| formula | method | remark | thermodynamic threshold (T = 0 K) [eV] |
|---|---|---|---|
| the gas-phase dissociative electron attachment e⁻ + AsH2(vinyl) → AsH(vinyl) + H⁻ | PBE0-D3(BJ)//ωB97X-D3(BJ) | not checked against measurements | 2.25 |